DFT results

| crystal | symmetry | system | theory | result |
|---|---|---|---|---|
| MgY$_{2}$Cu | P4/mmm | using the MgY$_{2}$Ag cell parameters | r²SCAN | average nearest-neighbor distance 3.158 Å; average distance from the Cu site to its 8 nearest neighbors 3.092 Å |
| BaAgAuSe$_{2}$ | Cmme | using the BaAgAuS$_{2}$ cell parameters | HSE | average nearest-neighbor distance 2.631 Å; average distance from the Se site to its first coordination shell 2.409 Å |
| Ba10CaLa | I4/mmm | +2% biaxial strain in the (100) plane, other dimensions held | r²SCAN | average nearest-neighbor distance 4.250 Å; minimum first-shell distance around La 4.115 Å; distance from La to its farthest first-shell neighbor 4.177 Å |
| AgRhCuSi | F-43m | on the lattice of IrRhCuSi | r²SCAN | average nearest-neighbor distance 2.537 Å; average distance from the Ag site to its 8 nearest neighbors 2.537 Å |